orthorhombic V2CaO4 (Pnma, orthorhombic) | PBE+U | energy of formation: -2.8 eV/atom
cubic strontium stannate (Pm-3m, cubic), using the SrTiO3 cell parameters | DFT-PBE (remark: without LO-TO splitting) | top optical phonon: 844 cm-1
rock-salt tantalum carbide (Fm-3m, cubic) | LAK | density of states within about 0.2 eV of the Fermi level: 0.302 states/eV per atom | mean Fermi velocity: 10.18 10⁵ m/s
GaTaCGe (R3m) | DFT-PBEsol | energy of formation: 0.5 eV/atom
cubic GaSc3N (Pm-3m, cubic) | DFT-PBEsol | bulk modulus: 120 GPa
Ta (Im-3m) | EAM (force field) | bulk modulus: 192 GPa; vs experimental value: bulk modulus 194 GPa (isothermal, pressure derivative fixed from ultrasonics, diamond anvil cell XRD)
rhombohedral Al2Sc5N7 (R-3m, rhombohedral) | DFT-PBE | volume: 11 Å³/atom
trigonal Ga3In3N4As2 (P3m1, trigonal), ε_[0001] = +2.25%, uniaxial | DFT-PBEsol | volume: 17 Å³/atom
NiSi2 (Fm-3m) | RPBE | density of states within about 0.2 eV of the Fermi level: 0.304 states/eV per atom | mean Fermi velocity: 6.863 10⁵ m/s
germanium | DFT-PBE (remark: without LO-TO splitting) | top optical phonon: 277 cm-1; vs experimental value: highest zone-centre phonon 301 cm⁻¹ (diamond type, Raman scattering)
hexagonal WZrB4 (P-6m2, hexagonal), +5.4% shear, axes [1-100] and [0001] | DFT-PBE | calculated band gap: 0.0 eV
cubic zinc sulfate (F-43m, cubic) | DFT-PBE | energy of formation: -1.2 eV/atom; vs experimental value: ZnSO4 (Pnma): formation enthalpy -978.55 kJ/mol (298 K)